Calculated properties

Q: What does PBEsol+SOC give for InGdO3 (space group P3m1) (superlattice period 1 + 1)?
A: The me* is 0.27 mₑ.

Q: What does PBEsol give for ZnMgSr2P2F2 (space group P21/m) (superlattice period 2 + 2)?
A: The me* is 0.38 mₑ.

Q: What does r2SCAN give for Au2YLaO4 (space group P-3m1) (superlattice period 1 + 1)?
A: The me* is 0.49 mₑ.

Q: What does HSE06 give for CdSiAsP (space group I212121) (superlattice period 1 + 1)?
A: The me* is 0.29 mₑ.

Task: estimate the PBEsol result for MgZnSbN3 (space group Cm) (1 + 1 superlattice).
Answer: me* 0.11 mₑ

Q: What does r2SCAN give for Ag2KFrTe2 (space group P-3m1)?
A: The me* is 0.10 mₑ.

Task: estimate the BLYP result for Ti2Ru3BiSb (space group R3m) (1 + 1 superlattice).
Answer: me* 0.67 mₑ

Q: What does MS1 give for AlScTe3 (space group Imm2) (superlattice period 1 + 1) (remark: doubtful)?
A: The me* is 1.58 mₑ.

Task: estimate the WC result for BiSbTe2Se2 (space group Cm) (superlattice period 1 + 1) (remark: doubtful: the gap is so narrow that the bands may be inverted).
Answer: me* 0.18 mₑ

Q: What does HSE06 give for RbK2Cu3P2 (space group R-3m)?
A: The me* is 0.41 mₑ.

Task: estimate the GLLB-SC result for SnZrS4 (space group I-4).
Answer: me* 0.66 mₑ

Q: What does HLE16 give for GaAuHf (space group F-43m)?
A: The me* is 0.37 mₑ.